Calculated properties

Al$_{2}$Ru$_{3}$Nb in P$\bar{3}$m1, No. 164 | PET-MAD-S 1.6 (machine-learned potential) | G$_{Hill}$: 120.6 GPa | Hill Young's modulus E$_{H}$: 303.9 GPa | C11: 367.8 GPa | C12: 125.6 GPa | C13: 141.9 GPa | C33: 343.5 GPa
ordered Hf$_{0.5}$Zr$_{0.5}$Cl$_{4}$ in P2, No. 3 | PET-OMat-S+D3(BJ) (machine-learned potential) | G$_{Hill}$: 6.07 GPa | Hill Young's modulus E$_{H}$: 15.46 GPa | highest Γ-point phonon frequency of the simulation cell: 392.7 cm⁻¹ | energy of mixing ΔE$_{mix}$ (reference states: HfCl$_{4}$ and ZrCl$_{4}$, both in space group P2/c): -0.387 meV atom⁻¹
Cu7Au2Zn3 in P321 | PET-OMAD-S (machine-learned potential) | G$_{Hill}$: 35.93 GPa | Hill Young's modulus E$_{H}$: 99.14 GPa | highest Γ-point phonon frequency of the simulation cell: 229.9 cm⁻¹ | energy of mixing ΔE$_{mix}$ (reference states: Cu$_{3}$Zn and Au$_{3}$Zn, both in space group P$\bar{6}$m2): -14.69 meV atom⁻¹ | VRH Poisson's ratio: 0.380 | longitudinal sound velocity v$_{l}$ (polycrystalline): 4.088 km s⁻¹
Co$_{6}$TiSi$_{5}$Ge in P$\bar{6}$m2, No. 187 | PET-OMat-S (machine-learned potential) | G$_{Hill}$: 125.9 GPa | Hill Young's modulus E$_{H}$: 311.8 GPa | highest Γ-point phonon frequency of the simulation cell: 483.4 cm⁻¹ | energy of mixing ΔE$_{mix}$ (reference states: TiCo$_{6}$Ge$_{6}$ and TiCo$_{6}$Si$_{6}$, both in space group P6/mmm): 7.897 meV atom⁻¹ | VRH Poisson's ratio: 0.238 | longitudinal sound velocity v$_{l}$ (polycrystalline): 7.469 km s⁻¹
HfZrBr4Cl4 in P2 | PET-MAD-S 1.6+D3(BJ) (machine-learned potential) | G$_{Hill}$: 7.37 GPa | Hill Young's modulus E$_{H}$: 18.34 GPa | highest Γ-point phonon frequency of the simulation cell: 370.3 cm⁻¹ | energy of mixing ΔE$_{mix}$ (reference states: HfZrCl$_{8}$ and HfZrBr$_{8}$, both in space group P2): -1.529 meV atom⁻¹ | VRH Poisson's ratio: 0.244
MoTiP$_{2}$ in Imm2, No. 44 | SevenNet-l3i5 (machine-learned potential) | G$_{Hill}$: 71.68 GPa | Hill Young's modulus E$_{H}$: 187.8 GPa | VRH Poisson's ratio: 0.310 | longitudinal sound velocity v$_{l}$ (polycrystalline): 6.735 km s⁻¹ | aggregate shear-wave velocity V$_{S}$: 3.532 km s⁻¹ | Θ$_{D}$ (elastic): 478.3 K
PbBaSO$_{5}$ in Cm, No. 8 | SevenNet-l3i5 (machine-learned potential) | G$_{Hill}$: 12.56 GPa | Hill Young's modulus E$_{H}$: 33.44 GPa | highest Γ-point phonon frequency of the simulation cell: 1065 cm⁻¹ | energy of mixing ΔE$_{mix}$ (reference states: Pb$_{2}$SO$_{5}$ and Ba$_{2}$SO$_{5}$, both in space group C2/m): -52.72 meV atom⁻¹ | VRH Poisson's ratio: 0.331 | longitudinal sound velocity v$_{l}$ (polycrystalline): 3.057 km s⁻¹
AlCuCo in P3m1, No. 156 | MACE-MPA-0 (machine-learned potential) | G$_{Hill}$: 55.93 GPa | Hill Young's modulus E$_{H}$: 147.7 GPa | C11: 213.9 GPa | C12: 94.50 GPa | C13: 90.00 GPa | C33: 259.7 GPa
Al$_{6}$As$_{2}$PSb$_{3}$ in P31m, No. 157 | PBEsol | G$_{Hill}$: 32.55 GPa | Hill Young's modulus E$_{H}$: 83.17 GPa | highest Γ-point phonon frequency of the simulation cell: 400.8 cm⁻¹ | energy of mixing ΔE$_{mix}$ (reference states: Al$_{2}$AsSb and Al$_{2}$PSb, both in space group P3m1): -1.171 meV atom⁻¹
ordered Na$_{0.5}$Li$_{0.5}$TaO$_{3}$ in R3, No. 146 | SevenNet-0 (machine-learned potential) | G$_{Hill}$: 31.34 GPa | Hill Young's modulus E$_{H}$: 81.76 GPa | C11: 179.7 GPa | C12: 87.81 GPa | C13: 22.64 GPa | C33: 80.83 GPa
ordered Sn$_{0.75}$Si$_{0.25}$O$_{2}$ in P2, No. 3 | PBEsol | G$_{Hill}$: 95.38 GPa | Hill Young's modulus E$_{H}$: 248.3 GPa | highest Γ-point phonon frequency of the simulation cell: 756.0 cm⁻¹ | energy of mixing ΔE$_{mix}$ (reference states: SnO$_{2}$ and SiO$_{2}$, both in space group Pbcn): 57.58 meV atom⁻¹ | VRH Poisson's ratio: 0.302 | longitudinal sound velocity v$_{l}$ (polycrystalline): 7.150 km s⁻¹
ordered ZnSe$_{0.6}$Te$_{0.4}$ in Imm2, No. 44 | PET-MAD-S 1.6 (machine-learned potential) | G$_{Hill}$: 27.42 GPa | Hill Young's modulus E$_{H}$: 70.36 GPa | VRH Poisson's ratio: 0.283 | longitudinal sound velocity v$_{l}$ (polycrystalline): 4.075 km s⁻¹ | aggregate shear-wave velocity V$_{S}$: 2.242 km s⁻¹ | Θ$_{D}$ (elastic): 254.7 K